DFT results

Crystal, Space group, Method, Average nearest-neighbor distance at the 9-coordinate Al site [angstrom]
Sc₂CoAlGe, C2/m, r²SCAN, 2.782